Simulation summary

Crystal, Space group, System, Functional, Remark, Result
Ge, -, "interstitial C (C(i)), in its lowest form at each charge", DFT (r2SCAN), -, "relaxation volume (charge state +1, electron reservoir at the VBM) 15.1 Å³; charge-state +1 relaxation volume, Fermi level pinned to the conduction band edge 22.5 Å³; lower bound over defect orientations of the formation energy change per unit tensile biaxial strain in the (001) plane, charge +1, Fermi level at VBM -156 meV/%; upper bound over defect orientations of the formation energy change per unit tensile biaxial strain in the (001) plane, charge +1, Fermi level at VBM 48 meV/%; strain derivative of the defect formation energy for uniaxial stress along [110] (tensile strain positive), charge state +1, EF at the VBM, minimum over defect orientations -76 meV/%; max ∂E_form/∂ε for [110] uniaxial stress, tension positive, maximum taken over orientations, charge state q = +1, εF = VBM 72 meV/%"
Ru, -, "interstitial B (B(i)), in the lowest form on its migration path", DFT (r2SCAN), the same calculation in PBEsol missed its lab check, relaxation volume 8.7 Å³
TiN, -, vanadium replacing Ti, RPBE, not checked against measurements, "relaxation volume -1.4 Å³; local moment of the impurity atom 1.0 μ_B; difference in total spin moment between the defective and perfect supercells, M(defect) − M(perfect) 0.9 μ_B; strain derivative of the formation energy under tensile biaxial strain in the (001) plane 35 meV/%; strain derivative of the defect formation energy under uniaxial tension along [100] 14 meV/%"
NiSi2, Fm-3m, Co replacing Ni (Co(Ni)), DFT (r2SCAN), the real crystal may never be dilute in its defects, defect relaxation volume (192-site supercell) -3.6 Å³; nearest defect atom–Si distance 2.31 angstrom; Bader charge on the Co point-defect atom -1.01 e
diamond cubic Si, Fd-3m, "interstitial Al, in its lowest form at each charge", hybrid DFT (HSE06), -, "relaxation volume (charge state +2, electron reservoir at the VBM) 12.4 Å³; charge-state +2 relaxation volume, Fermi level pinned to the conduction band edge 6.7 Å³; slope of defect formation energy vs. (001) biaxial tensile strain, charge state +2, Fermi level at VBM -95 meV/%; strain sensitivity of the charged-state formation energy at the VBM, q = +2, uniaxial tensile stress along [110], signed per unit tensile strain -45 meV/%"
monoclinic HfO2, P21/c, "Cr replacing Hf (Cr(Hf)), in its lowest form at each charge", hybrid DFT (HSE06), not checked against measurements, defect relaxation volume for q = 0 -4.3 Å³
wurtzite AlN, P63mc, "Hf on Al's site, in its lowest form at each charge", DFT (r2SCAN), not checked against measurements, "defect relaxation volume for q = 0 9.6 Å³; dE_f/dε for biaxial strain in the (001) plane, tension positive, q = 0 -199 meV/%; strain sensitivity of the defect formation energy under [100] uniaxial tensile stress, signed minimum over orientations (q = 0) -76 meV/%; strain derivative of the defect formation energy for uniaxial stress along [100] (tensile strain positive), charge state 0, maximum over defect orientations -61 meV/%"
alpha-Al2O3, R-3c, "interstitial Mo (Mo(i)), in its lowest form at each charge", DFT (r2SCAN), not checked against measurements, "defect relaxation volume for q = 0 18.5 Å³; dE_f/dε for biaxial strain in the (001) plane, tension positive, q = 0 -461 meV/%; ∂E_form/∂ε for [100] uniaxial loading with free lateral relaxation, tensile strain positive, charge 0 -163 meV/%"